Computed values

Crystal & Symmetry & Case & Functional & Remark & Result \\
\hline
tetragonal Ir$_{12}$Co$_{2}$Ni & I4/m & under biaxial strain of +0.8% in the (001) plane & MACE-MPA-0 (machine-learned potential) & - & strain energy per atom 3.056 meV per atom; ⟨σ$_{∥}$⟩ (tension positive) 4.370 GPa \\
Cs2InF5 & P4/mmm & +0.75% biaxial strain in the (001) plane & r2SCAN & - & strain energy per atom -0.091 meV per atom; ⟨σ$_{∥}$⟩ (tension positive) 0.253 GPa \\
Ta2Co & I4/mcm & +1.6% uniaxial strain along [001], other dimensions held & PBEsol & - & strain energy per atom 4.664 meV per atom; axial stress under uniaxial loading (tensile positive) 6.161 GPa \\
orthorhombic Al$_{4}$CO$_{4}$ & Cmc2$_{1}$ & under biaxial strain of +1% in the (001) plane & PET-OMat-S (machine-learned potential) & - & strain energy per atom 1.816 meV per atom; ⟨σ$_{∥}$⟩ (tension positive) 2.280 GPa \\
monoclinic NiAl$_{2}$ & C2/m & +1.5% (100) biaxial strain, out-of-plane dimension fixed & EAM (force field) & - & strain energy per atom 5.296 meV per atom; ⟨σ$_{∥}$⟩ (tension positive) 4.040 GPa \\
SC16 GaAs & - & +2% [110] uniaxial strain & GFN1-xTB (tight binding) & - & strain energy per atom 2.149 meV per atom; axial stress under uniaxial loading (tensile positive) 1.533 GPa \\
tetragonal ZrIrGa$_{5}$ & P4/mmm & +2% (001) biaxial strain, out-of-plane dimension fixed & PBEsol & doubtful & strain energy per atom 10.25 meV per atom \\
triclinic C$_{14}$H$_{12}$N$_{2}$O$_{4}$ & P$\bar{1}$ & +1.6% (001) biaxial strain, out-of-plane dimension fixed & r2SCAN+D3(BJ) & - & strain energy per atom 0.772 meV per atom; ⟨σ$_{∥}$⟩ (tension positive) 0.852 GPa \\